Q: What does GGA-PBEsol give for iron replacing iridium (site 2 of 2) in RuIr₃ intermetallic (I4/mmm) (1 in 24)?
A: The density of states within about 0.4 eV of the Fermi level is 0.895 states/eV per atom, the spin polarisation near the Fermi level is -0.09 % and the largest spin moment on one atom is 2.173 μB.

Q: What does r²SCAN give for Ru2Ni3AlSi4 (Cmmm)?
A: The density of states within about 0.4 eV of the Fermi level is 0.299 states/eV per atom, the shear modulus (Hill average) is 73.38 GPa, the Young's modulus (Hill average) is 199.2 GPa, the Poisson's ratio (Hill average) is 0.357, the longitudinal speed of sound in a polycrystal is 6.699 km/s and the transverse speed of sound in a polycrystal is 3.157 km/s.

Task: estimate the vdW-DF2 result for a neutral zinc-on-gallium antisite in ordered Mg₀.₇₅Zn₀.₂₅Ga (P1̄) (32-atom cell).
Answer: density of states within about 0.4 eV of the Fermi level 0.355 states/eV per atom

Task: estimate the HSE result for Pd₇Sn intermetallic (Fm3̄m).
Answer: density of states within about 0.4 eV of the Fermi level 0.706 states/eV per atom

Task: estimate the LDA result for selenium replacing tellurium (site 2 of 6) in BiSb₂GaTe₆ (P1) (1 in 18) (remark: doubtful: the cells may differ in a second way, such as a distortion that only some of them made, so their differences needn't come from the stated change).
Answer: density of states within about 0.4 eV of the Fermi level 0.198 states/eV per atom

Q: What does HSE give for gold replacing copper in calcium copper iridium oxide (CaCu₃Ir₄O₁₂) (Im3̄) (1 in 6)?
A: The density of states within about 0.4 eV of the Fermi level is 0.302 states/eV per atom.

Q: What does BEEF-vdW give for germanium replacing aluminum in Ru₂FeAl intermetallic (P4/mmm) (1 in 8)?
A: The density of states within about 0.4 eV of the Fermi level is 0.710 states/eV per atom, the spin polarisation near the Fermi level is 1.37 %, the net spin moment of the cell is 22.88 μB and the largest spin moment on one atom is 2.520 μB.

Q: What does HISS give for cadmium replacing aluminum in Mg₃Ag₄Al intermetallic (R3̄m) (1 in 4)?
A: The density of states within about 0.4 eV of the Fermi level is 0.230 states/eV per atom.